Crystal	Case	Method	Remark	min E_seg vs. substitutional solute in bulk HfO2 (E_seg < 0: segregation favored) [eV]
Si substituting for Hf at the (101) twin boundary in monoclinic HfO2	charge 0, one solute atom per 0.82 nm²	PBEsol	not checked against measurements	-0.91